Compound	Space group	Case	Theory	Remark	Lowest value of q among the stable charge states [e]
ordered In0.75Al0.25As	P-43m	Ta(i), an ordered alloy	HSE06	a lower state may be missing; a further charge may be stable; this method missed its lab check	0.00
rutile magnesium fluoride	P42/mnm	W(Mg)	HSE06	a charge may not be stable; a further charge may be stable	-2
Si2ON2	Cmc21	interstitial Fe	DD-RSH-CAM	a lower state may be missing; a charge may not be stable; this method missed its lab check	-3
ferroelectric orthorhombic hafnia	-	Sr(Hf)	r²SCAN with HSE06 band edges	a further charge may be stable	-2
3C-gallium phosphide	-	Sn(Ga)	DD-RSH-CAM	a lower state may be missing; a charge may not be stable; a further charge may be stable; this method missed its lab check	-1
ScAl7N8	Cm	interstitial Ti, an ordered alloy	HSE06	a lower state may be missing; a charge may not be stable; a further charge may be stable; this method missed its lab check	-3
wurtzite InN	P63mc	Co on In's site	r²SCAN with HSE06 band edges	a further charge may be stable; this method missed its lab check	0.00
α-tin monoxide	P4/nmm	Mo(i)	HSE06	a lower state may be missing; this method missed its lab check	0.00
polar orthorhombic zirconium dioxide	-	C(Zr)	DD-RSH-CAM	a further charge may be stable	-2
wurtzite CdSe	P63mc	Sb on Cd's site	r²SCAN+rVV10 with HSE06 band edges	a further charge may be stable	0.00
orthorhombic antimony triselenide	Pnma	Si(Sb), on the 4c site with 5 Se neighbours at a mean 2.84 Å	r²SCAN+rVV10 with HSE06 band edges	this method missed its lab check	-1
α-silicon nitride	P31c	vanadium at the Si position, on the 6c site with 4 N neighbours at a mean 1.74 Å	r²SCAN with HSE06 band edges	the carriers may be the host's own; a charge may not be stable; this method missed its lab check	-2
zircon-type ZrSiO4	-	W(i)	DD-RSH-CAM	a lower state may be missing; the carriers may be the host's own; a charge may not be stable; this method missed its lab check	-4
CuAu-ordered Ga0.5Al0.5As	P-4m2	Sn(Ga), an ordered alloy	DD-RSH-CAM	a lower state may be missing; a charge may not be stable; a further charge may be stable; this method missed its lab check	-1
zinc-blende Ge0.5Si0.5	-	Sr(Ge)	r²SCAN with HSE06 band edges	a further charge may be stable; a charge may not be stable	-2
ordered In0.125Al0.875N	Cm	Ta(In), an ordered alloy	DD-RSH-CAM	a charge may not be stable	-1
c-boron phosphide	-	Cr(i)	HSE06	a lower state may be missing; this method missed its lab check	0.00
boron carbide	Cm	Cr(i)	r²SCAN with HSE06 band edges	a lower state may be missing	-2
alpha-quartz silica	P3221	Ag(i)	r²SCAN with HSE06 band edges	a lower state may be missing; a further charge may be stable	-1
alpha-AlF3	R-3c	interstitial Co	r²SCAN with HSE06 band edges	a lower state may be missing	-2
cubic yttria	-	Cl(O)	HSE06	a lower state may be missing; the carriers may be the host's own; a charge may not be stable; a further charge may be stable; this method missed its lab check	-1
4H-silicon carbide	-	La(Si), on the 2a site with 4 C neighbours at a mean 1.88 Å	HSE06	not checked against measurements	-1
trigonal tellurium	-	Ta(i)	HSE06	a lower state may be missing; a further charge may be stable; this method missed its lab check	-1
hexagonal boron nitride	-	P(N)	HSE06	a charge may not be stable	-2